Computed values

With transition-state theory on rev-vdW-DF2//r²SCAN+rVV10, we obtain for the reaction Hf(NEtMe)4 → Hf(NEtMe)3* + NEtMe* (Hf(NEtMe)4 = tetrakis(ethylmethylamido)hafnium) at a full inhibitor layer of acetylacetone (enol) (bound by Hacac → C5H7O2* + ½ H2; 2.7 per nm²) on bare Cu(111) (1.48 nm² cell, gas at 10 Pa) (remark: not checked against measurements; a product has no bond to the surface, and might desorb; from a constrained structure, not a true saddle; includes a rearrangement of the surface; the inhibitors move aside, over an unknown barrier; the top may be a constrained point on the way into the layer; with estimated vibrations) a log10 of the reverse rate constant in s⁻¹ at 250 °C of -3.0. With r²SCAN+rVV10, we obtain for polar orthorhombic (Pca21) ZrO2 with Al on 6.25% of the cation sites and Ta on 6.25% of the cation sites (stress-free, one quasi-random Zr28Al2Ta2O64 cell, uniform polarization reversal with the polar and spacer layers swapping roles) (remark: not checked against measurements) an energy of the switched state referenced to the as-built state, dopants staying on the same sites of 9.3 meV per formula unit and a Ps along c (ΔP/2) of 46.7 μC cm⁻². With r²SCAN, we obtain for an O vacancy near the interface of SiO2 on Si0.75Ge0.25(001) strained to Si (4.5 Å into the amorphous SiO2 from interface 2, at a site bonded to 2 Si) (remark: one site in one model; one charge is only metastable; the same calculation in HSE06 missed its lab check) an Et − Ev (+1/0), Si₀.₇₅Ge₀.₂₅ of -2.29 eV. With PBEsol ΔSCF on r²SCAN+rVV10 geometries, we obtain for a surface O atom (bonded to 2 Al, and to B of the adsorbate; 0.4 Å above the adsorbate-free surface's top heavy atom) beside intact adsorbed BCl3 on pristine α-Al₂O₃(0001) (coverage 0.73 × 10¹⁴ cm⁻²) (remark: its lab check passed, but had no case like this; at best metastable, as a reacted form is lower; a bond of the surface opens) an O 1s BE (vs. E_vac of the adsorbate-free surface, one-point calibration to experiment) of 537.56 eV and an O 1s CLS relative to the substrate component of 2.10 eV. Calculations on an N atom (in C6H18HfN3; bonded to 2 C and Hf, and to Ti of the surface) of the adsorbed product of the step Hf(NMe2)4 → Hf(NMe2)3* + NMe2* on pristine rutile TiO₂(110) (coverage 0.87 × 10¹⁴ cm⁻²) with r²SCAN on r²SCAN+rVV10 geometries (remark: the product may have lower forms) yield a Bader atomic charge q(N) in the electronic ground state of -1.28 e, an atoms-in-molecules (AIM) charge on N with the core vacancy present and its charge counted of -1.21 e and a Bader electrons gained by the adsorbate upon core-hole creation (overestimates the charge transfer) of 0.29. Calculations on Ga2 N1 V3 in P4₁32 (r²SCAN geometry) with PBEsol + Boltzmann transport with a constant relaxation time (remark: the same calculation in r2SCAN missed its lab check on Hall coefficients for a constant mean free path; a lower, magnetic state may exist; the mean Hall coefficient's sign depends on the scattering that is assumed) yield an ordinary RH at 295 K (low-field limit, negative if electron-like) of -9.15 ×10⁻¹⁰ m³/C. With PBE0-D3(BJ)//ωB97X-D3(BJ), we obtain for the abstraction ScBr₃(g) + H(g) → ScBr₂(g) + HBr(g) (remark: the same calculation in ωB97M-V missed its lab check on transition metals' reaction enthalpies) an enthalpy of reaction at 298 K of 68.6 kJ mol⁻¹. With r²SCAN+rVV10//rev-vdW-DF2, we obtain for the bond-breaking step that turns adsorbed N(CH₃)₃ into adsorbed CH₃N(CH₂)CH₃ plus hydrogen adatom on Al/Ni-terminated NiAl(110) (remark: not checked against measurements) a reaction energy relative to isolated adsorbed species, without coadsorbate interactions of 0.32 eV. With ωB97X-D3(BJ), we obtain for gaseous IrF6 (name: iridium hexafluoride) a ZPE correction of 0.411 eV, a lowest normal-mode frequency (harmonic) of 208 cm⁻¹ and a maximum harmonic vibrational wavenumber of 747 cm⁻¹. With ωB97M-V without VV10//ωB97X-D3(BJ), we obtain for gaseous Ru(C6H6)2 (name: bis(benzene)ruthenium) (remark: not checked against measurements) a mean electronic polarisability at zero frequency of 23.7 Å³. With PBE0-D3(BJ)//ωB97X-D3(BJ), we obtain for the gas-phase dissociative ionization e⁻ + RhCp(CNMe) → Rh(CNMe)⁺ + Cp + 2 e⁻ (CNMe: methyl isocyanide) (remark: not checked against measurements; a ground state's spin is unsure) a thermochemical threshold at 0 K of 9.44 eV. Calculations on Ti/1T-ZrS₂ monolayer with one upper-face S monovacancy (one Ti atom, no substrate) with r²SCAN+rVV10 (remark: not checked against measurements; may not be converged; a trap on the path costs more to leave; from below, a trap on the path costs more to leave) yield an Eb(top→bottom) through the sheet, referenced to the landing site of 1.22 eV and a penetration barrier from below, relative to the landing site of 2.00 eV. Calculations on the gas-phase dissociative ionization e⁻ + MoH3 → MoH2⁺ (rearranged) + H + 2 e⁻ with r²SCAN-D4//ωB97X-D3(BJ) (remark: not checked against measurements) yield a thermochemical threshold at 0 K of 9.76 eV. With B2GP-PLYP-D3(BJ)//ωB97X-D3(BJ), we obtain for the dissociative attachment of a free electron to RuH(PF₃)₂ (gas phase, products Ru(PF₃)₂⁻ and H) (remark: not checked against measurements) a thermochemical threshold at 0 K of 0.61 eV. With rev-vdW-DF2 on r²SCAN+rVV10 geometries, we obtain for one H2O molecule in amorphous carbon-doped silicon oxide (SiCOH) with a methyl/Si molar ratio of one third (represented by Si₃₀C₁₀O₅₅H₃₀) (most favorable site in one cell, center to nearest glass atom 2.31 Å before insertion, shortest contact after insertion 1.99 Å for H–O) (remark: not checked against measurements; the glass is a bond-switching model) a gas insertion energy E_ins (w.r.t. the free gas, negative for binding) of -0.42 eV. With r²SCAN-D4//ωB97X-D3(BJ), we obtain for the gas-phase dissociative electron attachment e⁻ + In(NHMe) → In + NHMe⁻ (remark: not checked against measurements) a thermochemical threshold at 0 K of 2.30 eV. With RPBE ΔSCF on r²SCAN+rVV10 geometries, we obtain for a surface Ru atom (bonded to H and 9 Ru; level with the adsorbate-free surface's top heavy atom; one of 4 alike) beside reacted SiH3 (split into SiH (on Ru) and 2 × H (on Ru)) on clean Ru(0001) surface (coverage 0.99 × 10¹⁴ cm⁻²) (remark: its lab check passed, but had no case like this; other products may be lower) a Ru 3d5/2 core-level binding energy (CLBE, Fermi-level reference, aligned to one measured peak) of 279.67 eV and a Ru 3d5/2 CLS relative to the substrate component of -0.33 eV. With r²SCAN, we obtain for wurtzite AlN with B on 16.7% of the cation sites and Lu on 16.7% of the cation sites (stress-free, one quasi-random Al32B8Lu8N48 cell) a vL along c at constant D of 7.77 km s⁻¹. Calculations on Ni on Rh's site in RhAl in Pm-3m with RPBE + defect scattering theory (remark: not checked against measurements) yield a residual resistivity per atomic percent in the dilute limit of 5.06 μΩ cm per at.%. Calculations on gaseous CH3C(CH2)NCH2 (10 Pa in a N₂ background of 100 Pa) with unimolecular rate theory on CCSD(T)//PBE0-D3(BJ) (remark: the same calculation in ωB97M-V missed its lab check on main-group rates; faster routes may be missing) yield a decadic logarithm of the maximum total rate coefficient for single-step unimolecular decomposition in s⁻¹ at 100 °C of -30.1, a decadic logarithm of the maximum total rate coefficient for single-step unimolecular decomposition in s⁻¹ at 200 °C of -19.7, a decadic logarithm of the maximum total rate coefficient for single-step unimolecular decomposition in s⁻¹ at 300 °C of -12.9, a decadic logarithm of the maximum total rate coefficient for single-step unimolecular decomposition in s⁻¹ at 400 °C of -8.1 and a T(k_tot,upper = 0.01 s⁻¹) for one-step unimolecular decomposition of 600 °C. With HSE06-D3(BJ)//r²SCAN+rVV10, we obtain for the etch step (*N)2(*NH)SiF + HF(g) → (*N)2SiF2 + *NH2 (HF breaking the Si-N back bond (to *NH)) on a-Si₃N₄ (NH₂ areal density = 4.3 nm⁻², NH areal density = 4.3 nm⁻²) (Si site with initial bond lengths Si-F 1.61 Å and Si-N 1.70, 1.78, 1.82 Å, breaking the 1.70 Å bond, 1.16 nm² cell) (remark: one patch of a glass that a learned potential made; one site of one small amorphous model; the surface is metastable, as it has a lower form) a calculated E_gap (thin slab, incl. surface states, before reaction) of 4.58 eV, an energy of the highest occupied state of the initial slab, referenced to vacuum of -5.38 eV and a vacuum-referenced lowest unoccupied eigenvalue of the slab prior to the step of -0.80 eV. With ωB97M-V//ωB97X-D3(BJ), we obtain for the electron-induced dipolar dissociation of gaseous IrF₂Cl₂ into F⁻ and IrFCl₂⁺ (remark: not checked against measurements; a ground state's spin is unsure) a thermochemical threshold at 0 K of 9.85 eV. Calculations on AlH(N(CH3)2) adsorbed on Mo(110) with rev-vdW-DF2 (remark: a bond is so stretched that an adsorbate may be little more than its pieces) yield a Bader charge on the adsorbate (net) of -0.21 e, an adsorption-induced work function change at a coverage of one adsorbate per 1.12 nm² of -0.76 eV and a maximum harmonic vibrational wavenumber of the adsorbate of 2965 cm⁻¹. With detailed balance with unit sticking on optB88-vdW//rev-vdW-DF2, we obtain for HCl adsorbed on Si-terminated NiSi2(111) (remark: the same calculation in rev-vdW-DF2 missed its lab check on binding energies) a log₁₀ of the desorption rate coefficient in s⁻¹ at 200 °C of 11.7, a log₁₀ of the desorption rate coefficient in s⁻¹ at 300 °C of 11.9 and a log₁₀ of the desorption rate coefficient in s⁻¹ at 400 °C of 12.1. Calculations on [Ce(H₃SiO₄)(H₂O)₇]³⁺(aq) (square antiprismatic, singlet, ligand bound by 1 O, protonated at O ×3; ligand, in any protonation state: silicate) with B3LYP-D4/C-PCM with no outer waters yield a d(Ce–O_ligand) of 2.079 angstrom, a shortest Ce–OH2 bond length of 2.449 angstrom and a greatest cerium–oxygen bond length to an aqua ligand of 2.487 angstrom. With PBE0-D3(BJ)/SMD//B3LYP-D4, we obtain for the aqueous oxidation of the Si-Si bond of SiH(OH)2-SiH3 (a cluster model of silicon) by H2O2 (3 further explicit waters, etchant at 1 mol/L, multistep oxidation) (remark: this method missed its lab check; the change with temperature is unreliable) a log₁₀(k_TST/s⁻¹) per bond (80 °C, [etchant] = 1 M) of -0.8. Calculations on Au5 Sr1 in P6/mmm with PBEsol + Boltzmann transport (remark: the same calculation in r2SCAN missed its lab check) yield a phonon-limited electrical resistivity along a at 673 K of 42.6 μΩ cm, an electron-phonon resistivity at 673 K along [001] of 16.1 μΩ cm and a phonon-limited electrical resistivity at 673 K, averaged over directions of 27.5 μΩ cm. With r²SCAN+rVV10, we obtain for a (100) superlattice of rutile TiO2 and ZrO2 (2 and 1 cation planes in turn, stress-free, space group Pnn2) (remark: not checked against measurements; the rutile cell can't hold a distortion that may lower it) a fractional contribution of oxygen to the valence band edge of 0.99, a CBM Ti fraction of 0.90, a CBM O fraction of 0.05 and a CBM Zr fraction of 0.05. Calculations on the reaction RhO(MeCp)* → RhO* + (MeCp)* on Rh(211) with optB88-vdW//rev-vdW-DF2 (remark: the same calculation in rev-vdW-DF2 missed its lab check) yield an ETS − EIS, with the adsorbed reactant as initial state of 0.91 eV. Calculations on gaseous ZrH3 (name: zirconium trihydride) with ωB97M-V without VV10//ωB97X-D3(BJ) (remark: not checked against measurements) yield a mean electronic polarisability at zero frequency of 9.11 Å³. Calculations on the gas-phase abstraction SiHCl3 + SiCl3 → SiHCl2 + SiCl4 with ωB97M-V//ωB97X-D3(BJ) yield an Eckart κ(T) for the highest transition state at T = 100 °C of 1.1, an Eckart κ(T) for the highest transition state at T = 200 °C of 1.1, an Eckart κ(T) for the highest transition state at T = 300 °C of 1.1 and an Eckart κ(T) for the highest transition state at T = 400 °C of 1. Calculations on a C dopant on an O site in wurtzite zinc oxide in P6₃mc (charge 0, spin 1, about C1 symmetry, nucleus: O with 4 Zn at 1.97 to 2.00 Å, 3.18 Å from the atom with the most spin, mean of 2 alike) with HSE yield a ¹⁷O principal hyperfine coupling constant (smallest in magnitude) of -6.97 MHz, a principal component of A(¹⁷O) with the second-largest magnitude of -7.10 MHz, a ¹⁷O principal hyperfine coupling constant (largest in magnitude) of -17.6 MHz and a core correction A1c to the ¹⁷O Fermi-contact hyperfine coupling of 2.85 MHz.